| crystal | space group | system | method | remark | result |
|---|---|---|---|---|---|
| slab of orthorhombic Hf0.5Zr0.5O2 between the (001) faces of two tungsten electrodes | - | O atom (bonded to 2 Zr at 2.02 to 2.15 Å and 1 Hf at 2.29 Å; 2.1 Å from the defect's centre; 4.0 Å into the orthorhombic Hf0.5Zr0.5O2 from the electrode's outer plane that the polarization points towards) at an O vacancy (2.0 Å into the orthorhombic Hf0.5Zr0.5O2 from the electrode's outer plane that the polarization points towards) in a stack | LAK ΔSCF on r2SCAN geometries | atoms' shifts narrowly missed their lab check; one small model of the interface | change in the same atom's O 1s binding energy on introducing the defect -0.10 eV |
| B on Si's site near the interface of pseudomorphic Si0.75Ge0.25 on Si(001) | - | 2.1 Å into the Si0.75Ge0.25 from interface 1, at a site bonded to 4 Si, Fermi level at the VBM of Si0.75Ge0.25, against α-rhombohedral B and Si | HISS | one site in one model; not checked against measurements | formation energy of the defect with charge q = -1 1.37 eV |
| wurtzite AlN co-doped with Be (4.17% of cation sites) and Si (4.17% of cation sites) | - | fully relaxed, one Al44Be2Si2N48 SQS, lowest unconstrained polarization switching pathway found for 48 f.u. | LDA | not checked against measurements | ΔEsw (switching barrier) 89.8 meV per formula unit |
| gallium monophosphide | - | Au substitutional on Ga | DD-RSH-CAM | this charge state isn't settled | nearest-neighbour Au–P distance, charge state +1 2.37 angstrom; Au dopant offset from the lattice site at q = +1 0.11 angstrom |
| α-aluminum(III) oxide | - | Mg substitutional on Al paired with a N substitutional on O, ground-state configuration in each charge state | DD-r2SCAN | the supercell may bias an open shell's anisotropy; not checked against measurements | formation energy sensitivity to equibiaxial tensile strain in the (001) plane for the defect with charge 0, ∂E_form/∂ε -186 meV/%; lowest slope of formation energy vs. tensile strain among defect orientations, uniaxial stress along [100], charge 0 -82 meV/%; maximum ∂E_form/∂ε over orientations, uniaxial tension along [100] with lateral relaxation, charge state 0 -57 meV/% |
| β-ZrF4(-111) slab | - | ligand transfer F* + Zn(C2H5)2 → C2H5* + ZnF(C2H5), which hands C2H5 to a top Zr atom (originally bonded to 6 F), 1.80 nm² supercell | HSE06-D3(BJ)//r2SCAN+rVV10 | not checked against measurements | adsorption energy of the unreacted molecule (negative = exothermic) -0.68 eV; final-state energy before desorption, relative to the separated reactants -0.36 eV; energy change of reaction at infinite separation of reactants and products, using the lowest-energy form of the surface found 1.06 eV |
| amorphous Al2O3/amorphous InGaZnO4 heterostructure | - | In atom (bonded to 5 O at 2.08 to 2.26 Å; 5.6 Å from the defect's centre; 1.1 Å into the amorphous InGaZnO4 from the interface) at an O vacancy with added H (charge +3; 0.4 Å into the amorphous InGaZnO4 from the interface) in a stack | HSE06 ΔSCF | atoms' shifts narrowly missed their lab check; one small model of the interface; includes a wider rearrangement of the stack; an unsure alignment; atoms move off their sites; the passivant doesn't stay bonded at the defect | In 3d binding energy shift relative to the average inside the defect-free amorphous InGaZnO4 0.69 eV |
| AlCl3* dissociating to AlCl2* + Cl* on Al/Ni-terminated NiAl(110) at 2.4 acac/nm² | - | 1.64 nm² cell, acac: acetylacetonate | r2SCAN+rVV10//rev-vdW-DF2 | the same calculation in rev-vdW-DF2 missed its lab check on clean surfaces' barriers; the saddle has no imaginary mode on a rigid slab | Ea from the adsorbed reactant 0.13 eV; saddle-point energy with respect to the gaseous reactant -1.79 eV |
| the reaction CH3CH(CH3)OH* → CH3CH(CH3)O* + H* on Mo(110) precovered with 10.7 O per nm² | - | 1.12 nm² cell | harmonic transition-state theory on r2SCAN+rVV10//rev-vdW-DF2 | the same calculation in rev-vdW-DF2 missed its lab check on clean surfaces' barriers; the layer has a lower arrangement that the search missed; any barrier to entering the layer is left out; may be too fast, as any rise to the separated fragments isn't counted | log10 of the unblocked reaction probability per gas-surface encounter at 300 °C (no blocking by the layer) 0.0 |
| 4H-carborundum | - | P substitutional on Si paired with a F interstitial, 4H polytype, charge 0, Cs symmetry, atom: the defect's F, with 3 Si and 6 C as neighbours | r²SCAN | further local modes may be missing | largest eigenvalue of the on-site force-constant matrix (all other atoms held fixed) 16.7 eV/Å²; on-site force constant along the intermediate principal axis (all other atoms fixed) 16.0 eV/Å²; lowest eigenvalue of the single-atom Hessian (all other atoms frozen) 15.1 eV/Å² |
| aqueous-phase reaction of HF with Si(SiH3)(OH)2-SiH3 (Si cluster model) that breaks the Si-Si bond | - | 1 M etchant, 6 more waters treated explicitly, associative channel | r2SCAN-D4/SMD//B3LYP-D4 | this method missed its lab check; rough, as its top isn't a saddle | free energy of activation ΔG_act (25 °C, max. rise from reactants or any prior minimum) 62.9 kJ/mol; log10 of the Eyring rate constant per bond (s⁻¹) at 25 °C and 1 M etchant 1.8 |
| boron nitride | F-43m | Mg substitutional on B, charge 0, spin 1/2, about C3v symmetry, nucleus: N with 3 B at 1.50 to 1.51 Å and 1 Mg at 1.82 Å, 3.02 Å from the atom with the most spin, mean of 3 alike | HSE06 | - | ¹⁴N isotropic hyperfine coupling constant 0.91 MHz; dipolar hyperfine coupling T of ¹⁴N (A∥ = A_iso + 2T) 1.99 MHz; e²Qq/h (¹⁴N) -3.17 MHz; η_EFG 0.04; site spin magnetisation (Voronoi-cell integration) 0.031 electrons; s-projected spin magnetization within the atom's PAW sphere 0.001 electrons |
| the reaction HCl* → Cl* + H* on Al/Rh-terminated RhAl(110) precovered with 7.9 P per nm² | - | 1.01 nm² cell | rev-vdW-DF2 | this method missed its lab check on clean surfaces' barriers; the layer has a lower arrangement that the search missed; the surface itself rearranges; the search may have missed a lower arrangement of the layer | Ea from the adsorbed reactant 0.02 eV; saddle-point energy with respect to the gaseous reactant -0.37 eV |
| attack of OH⁻, accompanied by N(CH3)4⁺, that cleaves the Ge–Si bond of GeH2(OH)-SiH3 (a molecular model of SiGe) in water | - | explicit solvation by 3 extra waters, 1 molar etchant in preassociated form, associative channel | ωB97M-V/SMD//B3LYP-D4 | this method missed its lab check | free energy of the pre-reaction complex with respect to the isolated reactants at 25 °C 6.5 kJ/mol; relative Gibbs energy of TS1 (Ge-O bond forming and H transfer, 25 °C, separated reactants taken as zero) 31.7 kJ/mol; Gibbs free energy of the first intermediate (adduct) relative to the separated reactants at 25 °C 26.7 kJ/mol; free energy of the second transition state (Ge–Si bond breaking) relative to the isolated reactants at 25 °C 82.8 kJ/mol; ΔG(IM2) relative to isolated reactants (bond cleaved, new group on central atom, T = 25 °C) 63.0 kJ/mol; Gibbs free energy change at 25 °C from the isolated reactants to the third transition state (transfer of hydrogen) 79.5 kJ/mol |
| Si2Cl6 adsorbed on bare In0.5Ga0.5As(110) | - | coverage 0.69 per nm², intact | HSE06-D3//r2SCAN+rVV10 | the same calculation in r2SCAN+rVV10 missed its lab check; the alloy is an ordered stand-in; at best metastable, as a reacted form is lower in r2SCAN+rVV10 | adsorbate binding energy Eb (more negative = stronger binding) -1.31 eV |
| a 6-atom Zn cluster on TiN(111), with a full layer of F in the places of the next N | - | lowest heaped or upright form | r2SCAN+rVV10 | an idealized termination | shortest Zn-Zn distance in the cluster 2.56 angstrom; minimum distance to surface F atoms 3.21 angstrom; net Bader charge of the cluster 0.15 e; net spin magnetization of the cluster by Hirshfeld partitioning 0.0 μ_B; E_adh (vs. isolated cluster at its as-adsorbed geometry, positive if bound) 0.67 eV |
| NH2/NH-terminated β-Si3N4(0001) with 6.0 NH2 nm⁻² and 6.0 NH nm⁻² | - | C atom (in C13H17HfO; bonded to H, 2 C and Hf; one of 8 alike) of the adsorbed product of the step N-H* + Hf(MeCp)2Me(OMe) → N-Hf(MeCp)2(OMe)* + CH4, adsorbed at a surface density of 0.67 × 10¹⁴ per cm² | r2SCAN ΔSCF on r2SCAN+rVV10 geometries | not checked against measurements; the product may have lower forms | core-level C 1s binding-energy shift (relative to C bonded to H, 2 C and Hf in gaseous Hf(MeCp)2Me(OMe), a mean over 4 such atoms) -1.00 eV; initial-state part of the C 1s shift (relative to C bonded to H, 2 C and Hf in gaseous Hf(MeCp)2Me(OMe), a mean over 4 such atoms) -0.13 eV; final-state (screening) part of the C 1s shift (relative to C bonded to H, 2 C and Hf in gaseous Hf(MeCp)2Me(OMe), a mean over 4 such atoms) -0.87 eV |
| aluminium nitride | - | Ge substitutional on Al paired with a S substitutional on N, charge +1, spin 1/2, about Cs symmetry, nucleus: Al with 4 N at 1.88 to 1.90 Å, 4.92 Å from the atom with the most spin, mean of 2 alike | PBEsol on HSE06 geometries | this charge is never the stable one; the isotropic part lacks core polarization | ²⁷Al Fermi contact coupling A_iso 18.7 MHz; ²⁷Al anisotropic hyperfine constant b (A∥ = a + 2b) 0.91 MHz |
| a-In–Ga–Zn–O with cation ratio In:Ga:Zn = 3:2:1 | - | O atom (bonded to 1 In and 2 Ga; 2.73 Å from the defect) at an O vacancy holding two H (charge +2; as one H on metal and a hydroxyl; the missing O was bonded to 2 In and 2 Ga; nearest metals Ga at 1.7 Å, In at 2.3 Å, In at 2.4 Å, Ga at 2.6 Å and In at 3.5 Å) | r²SCAN | not checked against measurements; a learned potential made the glass; without the cell's charged background, about 0.2 eV higher per unit of positive charge; with the core hole its sign may differ | initial-state chemical shift of the O 1s binding energy from its mean in the defect-free film 0.32 eV; initial-state contribution to the O 1s binding energy shift, referenced to the same atom with no defect present 0.06 eV |
| ruthenium in place of an titanium atom in amorphous Ti42Si8N50 | - | mean value over the sites sampled | r²SCAN | not checked against measurements; a learned potential made the glass; some hops don't start from their lowest state; the electronic state varies in some hops; other atoms move most in some hops; some hops differ from the host atom's; sites were chosen for an easy hop of the host's atom | relative activation energy for vacancy hopping vs Ti (barrier difference less binding) 0.20 eV |
| gas-phase abstraction Rh(EtCp)(cod) + H → Rh(cyclo[CH2CH2CHCHCH2CHCHCH])(EtCp) + H2 | - | cod: 1,5-cyclooctadiene | ωB97M-V//ωB97X-D3(BJ) | - | Eckart transmission coefficient for the highest-energy transition state at 100 °C 2.9; Eckart transmission coefficient for the highest-energy transition state at 200 °C 1.9; Eckart transmission coefficient for the highest-energy transition state at 300 °C 1.6; Eckart transmission coefficient for the highest-energy transition state at 400 °C 1.4 |
| zircon (ZrSiO4) | - | F substitutional on O paired with an O vacancy defect, charge 0, spin 1/2, about Cs symmetry, nucleus: Zr with 7 O at 2.08 to 2.29 Å and 1 F at 2.09 Å, 4.37 Å from the atom with the most spin | PBEsol on HSE06 geometries | hardly checked against measurements for such a metal; this charge is never the stable one; much of the isotropic part may be the PAW potential's error; the isotropic part is numerically unsure by about 3 MHz; the orbital term is left out, and may be large; the isotropic part lacks core polarization | a_iso(⁹¹Zr) -10.1 MHz |
| hawleyite (cadmium monosulfide) | - | Ni interstitial | HSE06 | a lower state may be missing; a further charge may be stable; this method missed its lab check | highest thermodynamically stable charge state 2 e; minimum stable charge q_min 0.00 e |
| bixbyite diindium trioxide | - | Mo substitutional on In paired with a F interstitial, charge 0, spin 1, on the In site with 6 O at a mean 2.19 Å, about C1 symmetry, nucleus: In with 6 O at 2.17 to 2.22 Å, 3.39 Å from the atom with the most spin | r2SCAN on HSE06 geometries | - | ¹¹⁵In nuclear quadrupole coupling constant 155 MHz; site spin magnetisation (Voronoi-cell integration) 0.010 electrons |